According to r2SCAN+rVV10, a vacuum-separated HfO2 (112) slab containing 8 cation planes and constructed from the tetragonal structure (space group P42/nmc) (indexed with a = 3.6 Å, b = 3.6 Å, c = 5.2 Å, coverage of 1 HF per 36 Å² on each surface) (remark: not checked against measurements; it may have no barrier to the lower form; only metastable) has an abs. shear surface stress (along the 5.04 Å cell axis) of 0.77 N/m.